Calculated properties

According to HISS, the Ni<sub>La</sub> defect in hexagonal La<sub>2</sub>O<sub>3</sub> (net spin 4 μB at charge +1 and 3 μB at charge 0) (remark: the same atoms are lower as another defect; the host also self-traps holes; such values missed their lab check) has a vertical emission energy if radiative (hole capture at charge 0) of 0.11 eV and a vertical photoionization energy (hole release from charge +1) of 2.50 eV.
At the PBEsol ΔSCF on r2SCAN+rVV10 geometries level, an O atom (in C3H11AlNO3; bonded to O and Al; accepting an H bond from O) of the adsorbed product of the step O-AlH2(NMe3)* + O3 → O-AlH(NMe3)(OOOH)* (earlier: AlH3(NMe3) binds at O-H and loses H as H2) on α-cristobalite SiO<sub>2</sub>(101) surface with 4.9 single silanol groups per nm² (coverage 0.61 per nm²) (remark: not checked against measurements; the product may have lower forms; less sure, as electrons probably drifted into a level that the hole pulls down) shows a core-level O 1s binding-energy shift (relative to O bonded to O in gaseous O3) of -2.81 eV.
At the r2SCAN ΔSCF on r2SCAN+rVV10 geometries level, a surface Ti atom (bonded to H and 9 Ti; 0.1 Å below the adsorbate-free surface's top heavy atom; one of 2 alike) beside the adsorbed product of the step SiH4 → SiH3* + H* on clean Ti(0001) (coverage 0.84 per nm²) (remark: its lab check passed, but had no case like this; the product may have lower forms) shows a core-level Ti 2p3/2 binding energy (from the Fermi level, calibrated to one measured line) of 453.72 eV, a core-level Ti 2p3/2 binding-energy shift (relative to the substrate's own line) of -0.01 eV, an initial-state part of the Ti 2p3/2 shift (relative to the substrate's own line) of 0.16 eV and a final-state (screening) part of the Ti 2p3/2 shift (relative to the substrate's own line) of -0.17 eV.
At the HSE06 level, an O dangling bond (backed by one Ge) with Cl in place of the O near the interface of GeO2 on Ge(001) (5.0 Å into the amorphous GeO2 from interface 2) (remark: one site in one model) shows a net spin moment (charge state 0) of 0.00 μB, a length of the Cl atom's shortest bond, to Ge (charge state 0) of 2.098 Å and an intrinsic atomic orbital (IAO) charge of the Cl atom (charge state 0) of -0.24 e.
According to HSE06-D3(BJ)//r2SCAN+rVV10, the etch step *AlCl2 + HCl(g) → *AlCl2-Cl + H (on 1 Cl) (HCl splitting its H-Cl bond; once the site has reacted with 2 HCl) on bare α-Al2O3(1-102) (1.22 nm² cell) has a theoretical gap of the thin slab with its surface states (before the step) of 5.81 eV, a highest occupied level of the slab (before the step, relative to vacuum) of -7.75 eV, a lowest unoccupied level of the slab (before the step, relative to vacuum) of -1.94 eV and a theoretical gap of the thin slab with its surface states (at the transition state) of 5.82 eV.
According to harmonic transition-state theory on r2SCAN+rVV10//rev-vdW-DF2, the reaction dmap* + CH<sub>3</sub>CH<sub>2</sub>OH* → Hdmap* + CH<sub>3</sub>CH<sub>2</sub>O* on Cu(111) (Hdmap: 1-dimethylamino-2-propanol, dmap: 1-dimethylamino-2-propoxide) (remark: the same calculation in rev-vdW-DF2 missed its lab check on barriers) has a log10 of the forward rate constant in s⁻¹ (200 °C, per site at unit coverages) of 9.1, a log10 of the forward rate constant in s⁻¹ (300 °C, per site at unit coverages) of 9.5, a log10 of the forward rate constant in s⁻¹ (400 °C, per site at unit coverages) of 9.8 and a log10 of the backward rate constant in s⁻¹ (300 °C, per site at unit coverages) of 11.7.
At the DD-r2SCAN level, a nearest-neighbor Ti<sub>Al</sub>–Ca<sub>Al</sub> pair in wurtzite AlN (in its lowest form at each charge) (remark: not checked against measurements) shows a relaxation volume (charge 0) of 14.7 Å³, a slope of the formation energy with tensile biaxial strain in the (001) plane (charge 0) of -388 meV/%, a slope of the formation energy with tensile strain under uniaxial stress along [100] (charge 0, minimum over orientations) of -140 meV/% and a slope of the formation energy with tensile strain under uniaxial stress along [100] (charge 0, maximum over orientations) of -134 meV/%.
At the r2SCAN+rVV10 level, w-ZnO with 8.33% Se on the anion sublattice (stress-free, Zn48O44Se4 cell, uniform polarization reversal through the layered hexagonal structure) shows a volume per cation site (at the transition state) of 24.11 Å³, a c/a ratio (at the transition state) of 1.352 and a theoretical band gap (at the transition state) of 1.31 eV.